DFT results

HISS gives an O vacancy near the interface of a nitrogen-treated SiO2 layer on Si(001) (at a depth of 2.7 Å in amorphous SiO2 from interface 1, 2-fold coordinated by Si) (remark: one site in one model; shallow levels aren't counted) an equilibrium charge state for any Fermi level position in the Si gap of 0.00 e. HSE06 gives an O vacancy near the interface of HfO2/SiO2 on Si(001) (model 2) (1.6 Å into the amorphous SiO2 from interface 3, the second interface of SiO2 with HfO2, at a site bonded to 1 Hf + 2 Si) (remark: one site in one model; shallow levels aren't counted) an equilibrium charge state for any Fermi level position in the Si gap of 0.00 e. HSE06 gives interstitial Si near the interface of Si4O5N2 on Si(001) (in a-Si4O5N2, 0.3 Å from interface 1, nearest neighbours 1 N + 3 Si (q = +2) and 1 O + 2 Si (q = -2)) (remark: one site in one model; shallow levels aren't counted) an equilibrium charge state for any Fermi level position in the Si gap of 0.00 e. r2SCAN predicts that Si on Hf's site near the interface of HfO2 on Si(001) (HfO2/Si(001) interface 1 (upper Si face), 3.1 Å into the a-HfO2, site coordinated by 6 O) (remark: one site in one model; shallow levels aren't counted) has an equilibrium charge state for any Fermi level position in the Si gap of 0.00 e. r2SCAN gives B_Si + H near the Si3N4/Si(001) interface (at a depth of 9.3 Å in the Si from interface 1) (remark: one site in one model; shallow levels aren't counted) an equilibrium charge state for any Fermi level position in the Si gap of 0.00 e.